Simulation summary

Q: What does r2SCAN give for Zr2GeN4 in Fd-3m, #227?
A: The net magnetic moment μ is 0.00 Bohr magnetons per atom.

Q: What does r2SCAN give for CdZn2TeIBr3 in P3m1, #156?
A: The cell volume per atom is 31.4 Å3/atom.

Task: estimate the r2SCAN result for Sr4Ca5MgTe10 (strontium calcium magnesium telluride) in R-3m, #166.
Answer: formation enthalpy -1.86 eV/atom

Q: What does r2SCAN give for HgGe5Si2SbAs in P3m1?
A: The ρ_calc is 5.38 g/cm3, the decomposition energy (negative if stable) is 63 meV/atom and the cohesive energy is 3.42 eV/atom.